Calculated properties

Compound & Symmetry & Case & Method & Result & expt. \\
\hline
wurtzite CdSe & P63mc & (11-20) surface & r2SCAN+rVV10 & E$_{surf}$ 0.44 J/m2 & - \\
β-gallium monosulfide & P6$_3$/mmc, no. 194 & start: r²SCAN & GW (G0W0 from r2SCAN) & calculated bandgap energy 2.71 eV & band gap 2.53 eV \\
intermetallic Sc$_6$Co$_2$Ga & Immm, no. 71 & - & DFT-r2SCAN & shear modulus μ 40 GPa; Young modulus 102 GPa & - \\
LiCaAlN2 & Pmc21 & - & DFT-r2SCAN & compression modulus 112 GPa & - \\
BaMg$_8$Zn$_7$Si$_{16}$P$_{32}$ & P$\bar{4}$, no. 81 & - & LAK & average volume per atom 20.7 A^3/atom & - \\
KLu2CuS4 & Cmcm & - & DFT-r2SCAN & shear modulus μ 38 GPa; Young modulus 94 GPa & - \\
Pd2Cu3Hg2 & Cmmm & (010) surface & DFT-r2SCAN & E$_{surf}$ 0.45 J/m2 & - \\
CdZnIn$_4$Se$_4$S$_4$ & F$\bar{4}$3m, no. 216 & (311) face & r2SCAN+rVV10 & E$_{surf}$ 0.61 J/m2 & - \\
YGe3 & R-3m & - & DFT-r2SCAN & formation energy from the elements -0.34 eV/atom & - \\
Ag$_8$Mn$_7$PoF$_{48}$ & P1, no. 1 & - & DFT-r2SCAN & calculated bandgap energy 0.73 eV & - \\
Zr9Be8PbSi8Bi & P-3m1 & - & DFT-r2SCAN & net spin moment 0.00 μB per atom & - \\
manganese iridium boride MnIrB$_2$ & Amm2, no. 38 & - & DFT-r2SCAN & formation energy from the elements -0.26 eV/atom & - \\
ScSb$_5$O$_{14}$ & P2$_1$, no. 4 & - & DFT-r2SCAN & compression modulus 160 GPa & - \\
intermetallic Sr$_2$NiBi & Pnma, no. 62 & (011) face & DFT-PBEsol & workfunction 2.36 eV & - \\
K2Li4SrGe24P24 & P4/m & - & DFT-r2SCAN & average volume per atom 23.0 A^3/atom & - \\
Sr2BeAs2 & Pmmn & (101) surface & r2SCAN+rVV10 & E$_{surf}$ 0.69 J/m2 & - \\
mercury tin selenide HgSn$_4$Se$_4$ & C2/m, no. 12 & - & DFT-HSE06 & calculated minimum direct energy gap 1.12 eV; calculated E$_g$ (with SOC) 0.98 eV & - \\
MnCo & Cmmm & - & DFT-r2SCAN & compression modulus 144 GPa & - \\
SnGe4Si3 & P-43m & - & DFT-HSE06 & formation energy from the elements 0.06 eV/atom & - \\
lithium vanadium selenide Li$_3$VSe$_4$ & I$\bar{4}$2m, no. 121 & - & r2SCAN+rVV10 & compression modulus 29 GPa & - \\
calcium molybdenum selenide CaMo$_3$Se$_4$ & P$\bar{1}$, no. 2 & - & DFT-r2SCAN & formation energy from the elements -0.97 eV/atom & - \\
LiGdSi$_2$N$_4$ & Pca2$_1$, no. 29 & (012) face & DFT-r2SCAN & E$_{surf}$ 1.78 J/m2 & - \\
CdZnGa3As3Se2 & Cm & - & r2SCAN+rVV10 & average volume per atom 23.5 A^3/atom & - \\
AcSCl & Pbca, no. 61 & - & r2SCAN+rVV10 & formation energy from the elements -2.71 eV/atom & - \\
LiCu$_5$Mg$_3$Zn$_4$Al$_4$Se$_{16}$ & P1, no. 1 & (11$\bar{2}$) face & DFT-r2SCAN & E$_{surf}$ 0.49 J/m2 & - \\
strontium protactinium oxide Sr$_2$Pa$_2$O$_7$ & P2$_1$, no. 4 & neutral O vacancy (VO), μ_O at the O-rich limit & DFT-r2SCAN & formation energy E$_f$ 5.65 eV & - \\
ordered ZnTe$_{0.8}$Se$_{0.2}$ & P3m1, no. 156 & - & DD-RSH-CAM with spin-orbit coupling & calculated bandgap difference (lowest direct − fundamental, DD-RSH-CAM) 0.00 eV & - \\
TiV(PO$_4$)$_3$ & R$\bar{3}$, no. 148 & - & r2SCAN+U+rVV10 & compression modulus 62 GPa & - \\
AlSbO3 & R-3 & - & HSE06+D3 & calculated minimum direct energy gap 4.67 eV; calculated E$_g$ (with SOC) 3.67 eV; ρ$_{calc}$ 4.91 g cm⁻³; energy relative to competing phases 8 meV atom⁻¹ & - \\
copper hafnium nitride CuHf$_2$N$_3$ & R$\bar{3}$m, no. 166 & - & DFT-r2SCAN & net spin moment 0.00 μB per atom & - \\
Ag$_2$GeSe$_2$S & Cmc2$_1$, no. 36 & - & r2SCAN+rVV10 & compression modulus 52 GPa & - \\
lithium tantalum copper phosphide Li$_4$TaCu$_3$P$_4$ & P$\bar{4}$3m, no. 215 & face: (1 0 0) & r2SCAN+rVV10 & surface energy γ of the (100) face with its energetically favored termination 0.66 J/m2 & - \\